First-principles data

At the RPBE on rescaled rev-vdW-DF2 geometries level, Pt(111) with one Pt atom 2.3 Å below the surface replaced by O (oxygen relaxes away from the ideal site) (remark: the same calculation in rev-vdW-DF2 missed its lab check on pure metals; metastable, as the impurity lies over 1 eV lower away from the site) shows an E_f(O_Pt) referenced to H2O(g) − H2(g) and solid Pt of 3.50 eV and a seg. energy (ref. like site at depth 4.6 Å, negative favors this site) of -0.10 eV.
According to BEEF-vdW on rescaled rev-vdW-DF2 geometries, Al-substituted IrSi(011) (Si-terminated, one Si → Al, site depth 2.7 Å) (crystal axes b, a, c in order of increasing length) (remark: the same calculation in rev-vdW-DF2 missed its lab check on pure metals) has an Al_Si defect formation energy with chemical potentials from solid Al and solid Si of 0.02 eV and a seg. energy (ref. like site at depth 4.5 Å, negative favors this site) of -0.25 eV.